Calculated properties

Nb$_{3}$N$_{2}$ (space group R-3c), (10-11) surface, t$_{film}$ = 8.7 Å | LDA (VWN) | theoretical energy band gap 0.00 eV
ZrP$_{2}$O$_{6}$F$_{2}$ (space group P-3m1), 2D slab, 2L | HSEsol | theoretical energy band gap 6.05 eV
YCuSTe (space group P21/c), (010) surface, 3.7 Å film | HISS+SOC | theoretical energy band gap 2.84 eV
ordered Ba$_{2}$CN$_{2}$BrI$_{0.5}$Cl$_{0.5}$ (space group P1) | evGW0@r²SCAN | theoretical energy band gap 5.57 eV
Na$_{2}$CdSiSe$_{4}$ (space group I-4) | HSE06 | theoretical energy band gap 3.02 eV
Rb$_{2}$GeClBr$_{3}$ (space group Immm) | evGW0@r²SCAN | theoretical energy band gap 2.36 eV
Rb2P2MnS6 (space group P21/c), (010) surface, 6.1 Å film | HSE06 | theoretical energy band gap 3.31 eV
ordered ZrCuSi$_{0.5}$Ge$_{0.5}$As (space group P-4m2) | HSE06 | theoretical energy band gap 0.00 eV
In$_{6}$Al$_{7}$ (space group R-3m), (10-11) surface, t$_{film}$ = 4.8 Å | HISS | theoretical energy band gap 0.00 eV
In$_{2}$GaAs$_{2}$Sb (space group I-4m2), (100) surface, t$_{film}$ = 10.7 Å | HSE06 | theoretical energy band gap 0.97 eV
BaSb$_{2}$Ga$_{2}$O$_{7}$ (space group R32) | HSE06 | theoretical energy band gap 4.41 eV
BaAu$_{3}$Ge, film, in (100) orientation,, slab thickness of about 12 Å, indexed in the ordered cell, Au atoms nearest the surface replaced with Cu | HSE06 | theoretical energy band gap 0.00 eV
La$_{2}$YSc (space group R3m), (11-20) surface, t$_{film}$ = 3.5 Å | HSE06 | theoretical energy band gap 0.00 eV
MgPd6Ga8, (10-11) film, about 12 Å thick (on the ordered crystal's own axes), with Sn for the outermost Ga | HSE06 | theoretical energy band gap 0.00 eV
Ti$_{3}$Co$_{2}$Ga$_{3}$ (space group P-62m) | HSE06 | theoretical energy band gap 0.00 eV
Ca4O3F2 (space group C2/m), (110) surface, 12.6 Å film | HSE03 | theoretical energy band gap 3.18 eV